Computed values

rhombohedral Bi, dilute Ir impurity / r²SCAN+rVV10 (remark: it replaces Bi) / enthalpy of dissolution of the solute from its elemental form 1.70 eV / heat of solution ΔH_sol at the solubility limit 1.90 eV / solute relaxation volume -32.3 Å³ per solute atom
orthorhombic MnAl₆, dilute Sn impurity / r2SCAN (remark: it replaces Al; with a chemical potential of 0.0 eV for the replaced atom) / enthalpy of dissolution of the solute from its elemental form 0.89 eV
C40 TaSi₂, dilute Al impurity / r2SCAN (remark: it replaces Si; with a chemical potential of -0.22 eV for the replaced atom) / enthalpy of dissolution of the solute from its elemental form -0.15 eV
cubic Ti₃Sb in Pm-3n, No. 223, dilute W impurity / r2SCAN (remark: it replaces Sb; with a chemical potential of -1.78 eV for the replaced atom) / enthalpy of dissolution of the solute from its elemental form -0.14 eV
cubic Pt₇Cu in Fm-3m, No. 225, dilute Al impurity / r2SCAN (remark: it replaces Cu; with a chemical potential of -0.66 eV for the replaced atom) / enthalpy of dissolution of the solute from its elemental form -2.96 eV
Zr3CuO in Cmcm, dilute Sb solute / r2SCAN (remark: it replaces Cu; with a chemical potential of -0.34 eV for the replaced atom) / enthalpy of dissolution of the solute from its elemental form -1.36 eV
tau-boride U₂Co₂₁B₆, dilute Cu impurity / r2SCAN (remark: it replaces Co; with a chemical potential of 0.0 eV for the replaced atom) / enthalpy of dissolution of the solute from its elemental form 0.06 eV
cubic Mn₂CoAl in F-43m, No. 216, dilute Si impurity / r2SCAN (remark: it replaces Al; with a chemical potential of -0.56 eV for the replaced atom) / enthalpy of dissolution of the solute from its elemental form -0.61 eV
A15 V3Si in Pm-3n, dilute Au solute / r2SCAN (remark: it replaces Si; with a chemical potential of -1.87 eV for the replaced atom) / enthalpy of dissolution of the solute from its elemental form -0.40 eV
ThCr2Si2-type SmIr₂Si₂, dilute Sb impurity / r2SCAN (remark: it replaces Si; with a chemical potential of -1.43 eV for the replaced atom) / enthalpy of dissolution of the solute from its elemental form 0.47 eV
orthorhombic ordered TiGe₁.₅Si₀.₅ in C222₁, No. 20, dilute V impurity / r2SCAN (remark: it replaces Ti; with a chemical potential of -1.33 eV for the replaced atom) / enthalpy of dissolution of the solute from its elemental form -0.63 eV
CuAu-I-type MnIr, dilute Hf impurity / r2SCAN (remark: it replaces Mn; with a chemical potential of -0.91 eV for the replaced atom) / enthalpy of dissolution of the solute from its elemental form -1.59 eV
tetragonal Pt₂Si in I4/mmm, No. 139, dilute Fe impurity / r2SCAN (remark: it replaces Si; with a chemical potential of -1.88 eV for the replaced atom) / enthalpy of dissolution of the solute from its elemental form -0.08 eV
trigonal MnCoGe in P3m1, No. 156, dilute Sn impurity / r2SCAN (remark: it replaces Ge; with a chemical potential of 0.0 eV for the replaced atom) / enthalpy of dissolution of the solute from its elemental form 0.79 eV
hexagonal Nb₃VS₆ in P6₃22, No. 182, dilute N-on-S substitution / r2SCAN (remark: with a chemical potential of -2.24 eV for the replaced atom) / enthalpy of dissolution of the solute from its elemental form -0.60 eV
orthorhombic NiSi in Pmmn, No. 59, dilute Sc impurity / r2SCAN (remark: it replaces Si; with a chemical potential of -0.16 eV for the replaced atom) / enthalpy of dissolution of the solute from its elemental form 0.06 eV
orthorhombic Mo₂C, dilute Ru impurity / r2SCAN (remark: it replaces Mo; with a chemical potential of -0.08 eV for the replaced atom) / enthalpy of dissolution of the solute from its elemental form 0.74 eV
tetragonal ZrPdCuSi₂ in I-4m2, No. 119, dilute Ga impurity / r2SCAN (remark: it replaces Si; with a chemical potential of -0.35 eV for the replaced atom) / enthalpy of dissolution of the solute from its elemental form 0.02 eV
orthorhombic LaRh₃Si₂ in Imma, No. 74, dilute Ru impurity / r2SCAN (remark: it replaces Rh; with a chemical potential of -1.06 eV for the replaced atom) / enthalpy of dissolution of the solute from its elemental form -0.38 eV
ScMn6Sn6 in P6/mmm, dilute Si solute / r2SCAN (remark: it replaces Sn; with a chemical potential of -0.03 eV for the replaced atom) / enthalpy of dissolution of the solute from its elemental form -0.29 eV
hexagonal close-packed Ru, dilute V impurity / r2SCAN (remark: it replaces Ru) / enthalpy of dissolution of the solute from its elemental form -0.70 eV / heat of solution ΔH_sol at the solubility limit 0.07 eV / solute relaxation volume -0.4 Å³ per solute atom
orthorhombic TaIrTe₄ in Pmn2₁, No. 31, dilute Si impurity / r²SCAN+rVV10 (remark: it replaces Te; with a chemical potential of -0.25 eV for the replaced atom) / enthalpy of dissolution of the solute from its elemental form 0.15 eV
L21 MgNi₂Sn, dilute Mn impurity / r2SCAN (remark: it replaces Mg; with a chemical potential of -0.43 eV for the replaced atom) / enthalpy of dissolution of the solute from its elemental form -0.42 eV
orthorhombic Ti₃Al in Pmmn, No. 59, dilute Sn impurity / r2SCAN (remark: it replaces Al; with a chemical potential of -1.13 eV for the replaced atom) / enthalpy of dissolution of the solute from its elemental form -1.24 eV